Computed values

## gas-phase ion-pair formation e⁻ + Pt(MeCp)HMe2 → PtHMe2⁺ + MeCp⁻ + e⁻
PBE0-D3(BJ)//ωB97X-D3(BJ) results
remark: not checked against measurements
thermochemical threshold energy at 0 K: 8.62 eV

## gas-phase dissociative ionization e⁻ + ScCp2(SH) → ScCp(SH) + Cp⁺ + 2 e⁻
r2SCAN-D4//ωB97X-D3(BJ) results
remark: not checked against measurements
thermochemical threshold energy at 0 K: 12.45 eV